Calculated properties

With LAK on r2SCAN geometries, we obtain for an O atom (bonded to 2 In and 1 Ga; 2.93 Å from the defect) at an O vacancy holding one H (charge +1; as H on metal; the missing O was bonded to 2 In and 1 Ga; nearest metals Ga at 1.9 Å, In at 2.7 Å, Ga at 3.0 Å, Ga at 3.2 Å and In at 3.2 Å) in amorphous indium-gallium oxide (1:2 In:Ga) (remark: such values missed their lab check; a learned potential made the glass) a ¹⁷O quadrupole coupling constant (C_Q) of 5.50 MHz.

With r2SCAN, we obtain for an O atom (bonded to 1 In and 2 Ga; to 2 In and 2 Ga without the defect; 3.17 Å from the defect) at interstitial H (charge -1; as H on metal; nearest metals In at 1.8 Å, Zn at 2.0 Å, In at 2.6 Å, Ga at 3.0 Å and Ga at 3.2 Å) in non-crystalline In–Ga–Zn oxide with [In]:[Ga]:[Zn] = 4:1:1 (remark: such values missed their lab check; a learned potential made the glass; usually not the lowest form at this charge) a ¹⁷O quadrupole coupling constant (C_Q) of 4.73 MHz and an asymmetry η_Q of the quadrupole coupling tensor of 0.39.

With r2SCAN, we obtain for an O atom (bonded to 3 Ga at 1.87 to 1.99 Å) in amorphous indium-gallium oxide (1:5 In:Ga) (pristine, quenched model 4) (remark: such values missed their lab check; a learned potential made the glass) a ¹⁷O quadrupole coupling constant (C_Q) of 3.36 MHz and an asymmetry η_Q of the quadrupole coupling tensor of 0.86.

Calculations on an O atom (bonded to 4 Ga; 3.47 Å from the defect) at an O vacancy holding one H (charge +1; as H on metal; the missing O was bonded to 3 Ga; nearest metals Ga at 1.9 Å, Ga at 2.2 Å, Ga at 2.6 Å, Ga at 2.7 Å and Ga at 2.9 Å) in Ga2O3 (amorphous) with r2SCAN (remark: such values missed their lab check; a learned potential made the glass) yield a ¹⁷O quadrupole coupling constant (C_Q) of 2.41 MHz and an asymmetry η_Q of the quadrupole coupling tensor of 0.55.

Calculations on an O atom (bonded to 4 In; 3.63 Å from the defect) at interstitial H (charge -1; as H on metal; nearest metals Ga at 1.6 Å, Ga at 2.9 Å, In at 3.0 Å, Zn at 3.5 Å and Ga at 3.5 Å) in amorphous In-Ga-Zn oxide (In:Ga:Zn = 3:2:1) with HSE06 on r2SCAN geometries (remark: such values missed their lab check; a learned potential made the glass; usually not the lowest form at this charge) yield a ¹⁷O quadrupole coupling constant (C_Q) of 3.30 MHz.

With HSE06 on r2SCAN geometries, we obtain for an O atom (bonded to 3 Ga and 1 Zn at 1.85 to 2.40 Å) in amorphous gallium-zinc oxide (5:1 Ga:Zn) (pristine, quenched model 3) (remark: such values missed their lab check; a learned potential made the glass) a ¹⁷O quadrupole coupling constant (C_Q) of 3.80 MHz.

Calculations on an O atom (bonded to 2 Ga and 1 Zn; 3.94 Å from the defect) at an O vacancy (charge +2; the missing O was bonded to 1 In and 2 Ga; nearest metals Ga at 2.1 Å, In at 2.1 Å, Ga at 2.6 Å, Ga at 3.0 Å and In at 3.5 Å) in non-crystalline In–Ga–Zn oxide with [In]:[Ga]:[Zn] = 1:4:1 with r2SCAN (remark: such values missed their lab check; a learned potential made the glass) yield a ¹⁷O quadrupole coupling constant (C_Q) of 6.34 MHz and an asymmetry η_Q of the quadrupole coupling tensor of 0.80.

Calculations on an O atom (bonded to 2 In and 2 Ga; to 1 In and 2 Ga without the defect; 2.42 Å from the defect) at an O vacancy with one H 5.5 Å away (charge +1; as H on metal; the missing O was bonded to 1 In and 2 Ga; the metals nearest to the vacant site are Ga at 1.8 Å, Ga at 2.1 Å, In at 2.3 Å, Ga at 2.8 Å and Ga at 3.3 Å) in non-crystalline In–Ga–Zn oxide with [In]:[Ga]:[Zn] = 2:3:1 with LAK on r2SCAN geometries (remark: such values missed their lab check; a learned potential made the glass) yield a ¹⁷O quadrupole coupling constant (C_Q) of 3.58 MHz.

Calculations on an O atom (bonded to 3 In; to 2 In and 2 Zn without the defect; 1.76 Å from the defect) at an O vacancy with two H 4.3 Å away (charge 0; as two H on metals; the missing O was bonded to 4 In; the metals nearest to the vacant site are In at 2.2 Å, In at 2.7 Å, In at 2.7 Å, In at 2.9 Å and Zn at 3.0 Å) in amorphous In-Zn oxide (In:Zn = 1:2) with r2SCAN (remark: such values missed their lab check; a learned potential made the glass; includes a lasting rearrangement of the glass) yield a ¹⁷O quadrupole coupling constant (C_Q) of 4.43 MHz and an asymmetry η_Q of the quadrupole coupling tensor of 0.74.

Calculations on an O atom (neighbours Zn at 1.88 Å (which has 4 O), Ga at 1.88 Å (4 O), Zn at 2.07 Å (3 O), Zn at 2.25 Å (4 O); 2.67 Å from the defect) at interstitial H (charge -1; as H on metal; nearest metals Zn at 1.6 Å, Zn at 1.8 Å, Ga at 2.9 Å, Zn at 3.2 Å and Zn at 3.3 Å) in amorphous gallium-zinc oxide (1:1 Ga:Zn) with LAK on r2SCAN geometries (remark: such values missed their lab check; a learned potential made the glass; usually not the lowest form at this charge; the sign means little, as η is near 1) yield a ¹⁷O quadrupole coupling constant (C_Q) of -3.80 MHz and an asymmetry η_Q of the quadrupole coupling tensor of 0.99.

Calculations on an O atom (bonded to 4 Zn; 3.34 Å from the defect) at interstitial H (charge +1; as a hydroxyl; nearest metals Zn at 2.5 Å, Ga at 2.7 Å, In at 2.8 Å, Zn at 3.0 Å and Zn at 3.1 Å) in non-crystalline In–Ga–Zn oxide with [In]:[Ga]:[Zn] = 1:3:6 with r2SCAN (remark: such values missed their lab check; a learned potential made the glass) yield a ¹⁷O quadrupole coupling constant (C_Q) of -2.48 MHz and an asymmetry η_Q of the quadrupole coupling tensor of 0.34.

Calculations on an O atom (of a hydroxyl; neighbours Ga at 2.05 Å (which has 3 O), Zn at 2.11 Å (4 O), In at 2.34 Å (6 O); H at 0.983 Å; 0.98 Å from the defect) at interstitial H (charge -1; as a hydroxyl; nearest metals Ga at 2.3 Å, Zn at 2.4 Å, Zn at 2.7 Å, In at 2.8 Å and Ga at 2.8 Å) in non-crystalline In–Ga–Zn oxide with [In]:[Ga]:[Zn] = 1:3:2 with LAK on r2SCAN geometries (remark: such values missed their lab check; a learned potential made the glass; metals trap two of the electrons, and in HSE06 such forms are almost never as stable as charge +1; includes a lasting rearrangement of the glass) yield a ¹⁷O quadrupole coupling constant (C_Q) of -6.13 MHz and an asymmetry η_Q of the quadrupole coupling tensor of 0.34.

Calculations on an O atom (bonded to 4 Zn; 3.82 Å from the defect) at interstitial H (charge -1; as a hydroxyl; nearest metals Zn at 2.3 Å, Zn at 2.3 Å, Zn at 2.4 Å, Zn at 2.6 Å and Zn at 2.9 Å) in amorphous gallium-zinc oxide (1:5 Ga:Zn) with LAK on r2SCAN geometries (remark: such values missed their lab check; a learned potential made the glass; it may ionize in a larger cell; metals trap two of the electrons, and in HSE06 such forms are almost never as stable as charge +1; includes a lasting rearrangement of the glass; the sign means little, as η is near 1) yield a ¹⁷O quadrupole coupling constant (C_Q) of -1.63 MHz.

With HSE06 on r2SCAN geometries, we obtain for an O atom (bonded to 2 In and 1 Zn; 2.80 Å from the defect) at an O vacancy holding one H (charge -1; as H on metal; the missing O was bonded to 1 In, 2 Ga and 1 Zn; nearest metals Ga at 1.5 Å, Zn at 1.7 Å, In at 2.4 Å, Ga at 2.5 Å and Ga at 2.9 Å) in InGaZnO4 (amorphous) (remark: such values missed their lab check; a learned potential made the glass; it may ionize in a larger cell; metals trap two of the electrons, and in HSE06 such forms are almost never as stable as charge +1) a ¹⁷O quadrupole coupling constant (C_Q) of 4.94 MHz.

Calculations on an O atom (bonded to 1 In, 2 Ga and 1 Zn; 3.22 Å from the defect) at an O vacancy holding one H (charge +1; as H on metal; the missing O was bonded to 1 In and 2 Ga; nearest metals Ga at 1.7 Å, In at 2.7 Å, Ga at 2.9 Å, Ga at 3.0 Å and Zn at 3.1 Å) in amorphous In-Ga-Zn oxide (In:Ga:Zn = 1:2:1) with r2SCAN (remark: such values missed their lab check; a learned potential made the glass) yield a ¹⁷O quadrupole coupling constant (C_Q) of 1.72 MHz and an asymmetry η_Q of the quadrupole coupling tensor of 0.87.

With r2SCAN, we obtain for an O atom (bonded to 2 In and 2 Ga at 1.90 to 2.30 Å) in amorphous In-Ga oxide (In:Ga = 2:1) (defect-free, quenched sample 4) (remark: such values missed their lab check; a learned potential made the glass) a ¹⁷O quadrupole coupling constant (C_Q) of 2.92 MHz and an asymmetry η_Q of the quadrupole coupling tensor of 0.70.